Computed values

a-InGaZnO<sub>4</sub> (low density, 4.75 g/cc), H atom (neighbours Zn at 1.80 Å (which has 3 O), In at 1.95 Å (5 O), Zn at 2.07 Å (3 O); nearest O at 2.66 and 2.77 Å; H at 2.17 Å) at an O vacancy holding two H (charge +1; as two H on metals; the missing O was bonded to 1 In and 3 Zn; nearest metals Zn at 1.8 Å, In at 2.0 Å, Zn at 2.1 Å, Zn at 3.0 Å and Zn at 3.1 Å) / HSE06 on r2SCAN geometries (remark: a learned potential made the glass; the structure isn't a minimum in HSE06; this form is never the stable one in HSE06) / atomic s spin population ρ<sub>s</sub> in the PAW sphere: 0.040 electrons